Computed values

Li2AgSb (space group F-43m), (331) surface, ending in half a plane of Li over Ag, from the bulk band edges by HSE06 hybrid DFT -> electron affinity χ 2.67 eV
monoclinic CuAlTeSe (space group #9), (110) slab, Cu termination above Te, from the bulk band edges by HSE06 hybrid DFT -> electron affinity χ 3.30 eV
monoclinic Sb2AsS2 (space group #12), (10-1) slab, S termination above Sb, from the bulk band edges by HSE06 hybrid DFT -> electron affinity χ 4.59 eV
cubic AlMo4S8 (space group #216), (111) slab, Al termination above S, from the bulk band edges by HSE06 hybrid DFT -> electron affinity χ 5.50 eV
hexagonal beryllium monoxide (BeO) (space group #176), (0001) slab, BeO termination above BeO, from the bulk band edges by r2SCAN meta-GGA -> electron affinity χ 0.63 eV; vs measured: BeO (P63mc): electron affinity 1.5 eV
tetragonal CdZnSn2As4 (space group #82), (101) slab, half a layer of As termination above Cd, from the bulk band edges by r2SCAN+rVV10 -> electron affinity χ 4.51 eV
Sr2CuO3 (space group Immm), (001) surface, ending in O over Sr, from the bulk band edges by HSE06 hybrid DFT -> electron affinity χ 0.69 eV
tetragonal Ca2Ge7O16 (space group #117), (110) slab, 4 O termination above 2 Ge, from the bulk band edges by r2SCAN meta-GGA -> electron affinity χ 4.44 eV
triclinic zinc pyrovanadate (Zn2V2O7) (space group #2), (001) slab, O termination above O and Zn, from the bulk band edges by HSE06 hybrid DFT -> electron affinity χ 4.54 eV
orthorhombic CaAlB3O7 (space group #67), (010) slab, BO termination above 2 O, from the bulk band edges by r2SCAN meta-GGA -> electron affinity χ 2.59 eV
monoclinic CaS3O10 (space group #14), (10-1) slab, half a layer of O termination above half a layer of O, O, S3O2, CaO4, 2 O, CaO4, S3O2, O and 2 O, from the bulk band edges by r2SCAN meta-GGA -> electron affinity χ 2.73 eV
GaAlSb2 (space group I-42d), (110) surface, ending in GaAlSb2 over GaAlSb2, from the bulk band edges by HSE06 hybrid DFT -> electron affinity χ 3.57 eV